DFT results

Crystal & Space group & Functional & Result \\
\hline
ScRh2 & Fd-3m & r²SCAN & number of electrons in occupied 3d states per Sc atom 1.7; centre of gravity of the occupied Sc 3d states with respect to the Fermi energy -2.37 eV; number of electrons in occupied 4d states per Rh atom 8.3; centre of gravity of the occupied Rh 4d states with respect to the Fermi energy -2.87 eV \\
ScTiZnAl & I-4m2 & r²SCAN & number of electrons in occupied 3p states per Al atom 2.8; centre of gravity of the occupied Al 3p states with respect to the Fermi energy -2.53 eV \\
Ca2ScZrSb4 & P2/m & r2SCAN+rVV10 & number of electrons in occupied 3d states per Sc atom 1.8; centre of gravity of the occupied Sc 3d states with respect to the Fermi energy -1.52 eV; number of electrons in occupied 4d states per Zr atom 2.8; centre of gravity of the occupied Zr 4d states with respect to the Fermi energy -2.06 eV; number of electrons in occupied 5s states per Sb atom 1.7; centre of gravity of the occupied Sb 5s states with respect to the Fermi energy -8.67 eV \\
BaPd3Si & Imma & r²SCAN & number of electrons in occupied 5p states per Ba atom 6.0; centre of gravity of the occupied Ba 5p states with respect to the Fermi energy -13.48 eV; number of electrons in occupied 4d states per Pd atom 9.4; centre of gravity of the occupied Pd 4d states with respect to the Fermi energy -3.02 eV; number of electrons in occupied 3p states per Si atom 3.0; centre of gravity of the occupied Si 3p states with respect to the Fermi energy -3.25 eV \\
VPd6Ga & P4/mmm & r²SCAN & number of electrons in occupied 4p states per Ga atom 1.9; centre of gravity of the occupied Ga 4p states with respect to the Fermi energy -4.00 eV \\
Fe3S8 & R-3 & r²SCAN & number of electrons in occupied 3d states per Fe atom 6.8; centre of gravity of the occupied Fe 3d states with respect to the Fermi energy -1.99 eV; number of electrons in occupied 3p states per S atom 4.3; centre of gravity of the occupied S 3p states with respect to the Fermi energy -4.55 eV \\
CrZrNbO6 & P42nm & r2SCAN+U & number of electrons in occupied 3d states per Cr atom 4.0; occupied Cr 3d band center relative to the valence band maximum -2.06 eV; number of electrons in occupied 4d states per Zr atom 1.7; occupied Zr 4d band center relative to the valence band maximum -3.96 eV; number of electrons in occupied 4d states per Nb atom 2.5; occupied Nb 4d band center relative to the valence band maximum -4.45 eV \\
FeOF & I41/a & r2SCAN+U & number of electrons in occupied 3d states per Fe atom 5.6; occupied Fe 3d band center relative to the valence band maximum -5.37 eV; number of electrons in occupied 2p states per O atom 5.1; occupied O 2p band center relative to the valence band maximum -2.35 eV; number of electrons in occupied 2p states per F atom 5.7; occupied F 2p band center relative to the valence band maximum -4.17 eV \\
Hg(HF)2(AsF6)2 & P-1 & r2SCAN+rVV10 & number of electrons in occupied 5d states per Hg atom 9.9; occupied Hg 5d band center relative to the valence band maximum -2.88 eV; number of electrons in occupied 4s states per As atom 0.6; occupied As 4s band center relative to the valence band maximum -8.55 eV; number of electrons in occupied 4p states per As atom 0.9; occupied As 4p band center relative to the valence band maximum -4.68 eV \\
LaPTe & P21/m & r2SCAN+rVV10 & number of electrons in occupied 5d states per La atom 2.1; centre of gravity of the occupied La 5d states with respect to the Fermi energy -2.75 eV; number of electrons in occupied 4f states per La atom 0.2; centre of gravity of the occupied La 4f states with respect to the Fermi energy -1.37 eV; number of electrons in occupied 3p states per P atom 3.5; centre of gravity of the occupied P 3p states with respect to the Fermi energy -2.79 eV \\
Pd3Au2Bi & P-3m1 & r²SCAN & number of electrons in occupied 4d states per Pd atom 9.4; centre of gravity of the occupied Pd 4d states with respect to the Fermi energy -2.65 eV; number of electrons in occupied 5d states per Au atom 9.7; centre of gravity of the occupied Au 5d states with respect to the Fermi energy -4.11 eV; number of electrons in occupied 6s states per Bi atom 1.8; centre of gravity of the occupied Bi 6s states with respect to the Fermi energy -11.17 eV \\
Tl3Bi2I9 & P21/c & r2SCAN+rVV10 & number of electrons in occupied 6s states per Tl atom 2.0; occupied Tl 6s band center relative to the valence band maximum -3.83 eV; number of electrons in occupied 6p states per Tl atom 1.0; number of electrons in occupied 6s states per Bi atom 2.0; occupied Bi 6s band center relative to the valence band maximum -10.23 eV; number of electrons in occupied 6p states per Bi atom 2.3 \\